Simulation summary

At the MACE-MPA-0 (machine-learned potential) level, Sr₂Ge₄Te₅S (C2/m, No. 12) shows a lowest optical phonon at the zone centre (negative if imaginary) of -114.8 cm⁻¹.
According to SOGGA, RhPdCuAl (F4̄3m, No. 216) (pressure: 12 GPa) has a lowest optical phonon at the zone centre (negative if imaginary) of 204.8 cm⁻¹.
At the MACE-MPA-0 (machine-learned potential) level, Mg₄SSe₃ (R3m, No. 160) shows a lowest optical phonon at the zone centre (negative if imaginary) of 44.12 cm⁻¹.
At the DFT (PBEsol) level, Ba₄LiZn (P4/mmm, No. 123) shows a lowest optical phonon at the zone centre (negative if imaginary) of 29.35 cm⁻¹.
At the DFT (r2SCAN) level, SrNiAgZn₂ (Cmcm, No. 63) shows a lowest optical phonon at the zone centre (negative if imaginary) of 56.03 cm⁻¹.
At the DFT (PBEsol) level, manganese aluminum (Pm3̄m, No. 221) (-1.6% equibiaxial strain in (110)) shows a lowest optical phonon at the zone centre (negative if imaginary) of 340.2 cm⁻¹.
According to PET-OMat-S (machine-learned potential), Mn2InGa2 (Cmmm) (remark: not the ground state) has a lowest optical phonon at the zone centre (negative if imaginary) of 45.68 cm⁻¹.
At the DFT (PBEsol) level, Sr₂AsBr (R3̄m, No. 166) shows a lowest optical phonon at the zone centre (negative if imaginary) of 66.54 cm⁻¹, a mean electronic relative permittivity of 6.061 and a long-wavelength refractive index (mean over directions) of 2.462.
According to DFT (r2SCAN), W2Al (I4/mmm) (on the lattice of V2Al) has a lowest optical phonon at the zone centre (negative if imaginary) of 173.3 cm⁻¹.
According to DFT (PBEsol), MgCd₂WO₆ (R3, No. 146) (pressure: 2.5 GPa) has a lowest optical phonon at the zone centre (negative if imaginary) of 29.39 cm⁻¹, a mean electronic relative permittivity of 5.559, a long-wavelength refractive index (mean over directions) of 2.358 and a birefringence (extraordinary less ordinary index) of -0.030.
According to DFT (PBEsol), BaCo2Sb2 (I4/mmm) (on the lattice of BaRh2Sb2) has a lowest optical phonon at the zone centre (negative if imaginary) of 66.60 cm⁻¹.
At the PET-OMat-S (machine-learned potential) level, InGa2BSb3P (Cm) (+1% biaxial strain in the (010) plane) shows a lowest optical phonon at the zone centre (negative if imaginary) of 30.42 cm⁻¹.
At the DFT (PBEsol) level, SrCaO4 (C2) shows a lowest optical phonon at the zone centre (negative if imaginary) of 130.7 cm⁻¹, a mean electronic relative permittivity of 3.439, a mean lattice thermal conductivity at 300 K of 5.125 W/(m K), a mean lattice thermal conductivity at 300 K with a single isotope of each element of 5.143 W/(m K) and a long-wavelength refractive index (mean over directions) of 1.854.
At the SevenNet-0 (machine-learned potential) level, Li₂NbAsO₆ (R3̄, No. 148) shows a lowest optical phonon at the zone centre (negative if imaginary) of 106.6 cm⁻¹.
At the hybrid DFT (HSE06) level, CoSn2 (Fm-3m) (-0.5% biaxial strain in the (001) plane) shows a lowest optical phonon at the zone centre (negative if imaginary) of 147.9 cm⁻¹.
According to DFT (r2SCAN), CaLaZnSbO6 (Cm) has a lowest optical phonon at the zone centre (negative if imaginary) of 83.52 cm⁻¹, a mean electronic relative permittivity of 4.210 and a long-wavelength refractive index (mean over directions) of 2.052.
At the DFT (PBEsol) level, La2RuGe (Amm2) shows a lowest optical phonon at the zone centre (negative if imaginary) of 66.17 cm⁻¹, an electron-phonon coupling constant λ of 0.775 and an electrons' mean free path at 300 K of 2.236 nm.
At the PET-MAD-S 1.6+D3(BJ) (machine-learned potential) level, Au₂BrI (P4̄2₁m, No. 113) (uniaxially strained by -1% along [110]) shows a lowest optical phonon at the zone centre (negative if imaginary) of 20.76 cm⁻¹.
At the DFT (r2SCAN) level, Cd₄S₃Se (I4/mmm, No. 139) (uniaxially strained by -1% along [100]) shows a lowest optical phonon at the zone centre (negative if imaginary) of 50.63 cm⁻¹.
According to MACE-MPA-0 (machine-learned potential), TaNiCo (P6₃/mmc, No. 194) has a lowest optical phonon at the zone centre (negative if imaginary) of 44.99 cm⁻¹.
At the DFT (r2SCAN) level, Ag₅Sn (R32, No. 155) shows a lowest optical phonon at the zone centre (negative if imaginary) of 64.04 cm⁻¹.
At the DFT (r2SCAN) level, TaTi₅C₃ (P31m, No. 157) shows a lowest optical phonon at the zone centre (negative if imaginary) of 165.8 cm⁻¹.
At the DFT (PBEsol) level, ε-FeSi-type nickel monosilicide (+2.4% axial strain along [111] at fixed cross-section) shows a lowest optical phonon at the zone centre (negative if imaginary) of 109.3 cm⁻¹.
At the DFT (PBEsol) level, Nb₂WMo (Fm3̄m, No. 225) shows a lowest optical phonon at the zone centre (negative if imaginary) of 178.6 cm⁻¹, an electron-phonon coupling constant λ of 0.264 and an electrons' mean free path at 300 K of 16.75 nm.
According to rVV10, 2H-tungsten ditelluride (+1.6% equibiaxial strain in (0001)) has a lowest optical phonon at the zone centre (negative if imaginary) of 20.68 cm⁻¹.
According to EAM (force field), Co₂NiAl₃ (P4/mmm, No. 123) has a lowest optical phonon at the zone centre (negative if imaginary) of 124.5 cm⁻¹.
At the DFT (PBEsol) level, Mg₂Se₃O (P2₁, No. 4) (at the lattice parameters of Mg₂S₃O) shows a lowest optical phonon at the zone centre (negative if imaginary) of 55.86 cm⁻¹.
According to r2SCAN+D3(BJ), N₂H₈AtCl (F4̄3m, No. 216) (pressure: 6 GPa) has a lowest optical phonon at the zone centre (negative if imaginary) of 121.0 cm⁻¹, a mean electronic relative permittivity of 3.502, a long-wavelength refractive index (mean over directions) of 1.871 and a birefringence (extraordinary less ordinary index) of 0.000.
According to hybrid DFT (HSE06), A15 V₃Pd has a lowest optical phonon at the zone centre (negative if imaginary) of 83.99 cm⁻¹.
At the PET-OMAD-S (machine-learned potential) level, Pb₂HgZnTe₄ (Pmm2, No. 25) (remark: doubtful: it relaxed to a cell whose proportions differ from the given one's by over 8%) shows a lowest optical phonon at the zone centre (negative if imaginary) of 15.34 cm⁻¹.
At the MACE-MPA-0 (machine-learned potential) level, ZrAu₂ (I4/mmm, No. 139) shows a lowest optical phonon at the zone centre (negative if imaginary) of 90.12 cm⁻¹.
According to Stillinger-Weber (force field), Hg₂Zn₃S₅ (R3m, No. 160) has a lowest optical phonon at the zone centre (negative if imaginary) of 33.77 cm⁻¹.